C40 NbSi<sub>2</sub>(0001) (P6<sub>2</sub>22), 10.9 Å thick layer by DFT-PBEsol -> mean distance to the nearest neighbour 2.574 Å, distance between the film's outermost nuclei 8.837 Å, shortest distance between two atoms 2.545 Å
NaGe<sub>2</sub>N<sub>3</sub>(110) (Cmc2<sub>1</sub>), 10.1 Å thick layer by DFT-PBE -> mean distance to the nearest neighbour 1.913 Å, distance between the film's outermost nuclei 8.962 Å, shortest distance between two atoms 1.784 Å
FeZr<sub>2</sub>(101) (I4/mcm), 10.4 Å thick layer by DFT-r2SCAN -> mean distance to the nearest neighbour 2.557 Å, distance between the film's outermost nuclei 8.921 Å, shortest distance between two atoms 2.499 Å
KC (Immm), (100) surface, 9.3 Å film by DFT-PBEsol -> mean distance to the nearest neighbour 2.090 Å, distance between the film's outermost nuclei 6.956 Å, shortest distance between two atoms 1.265 Å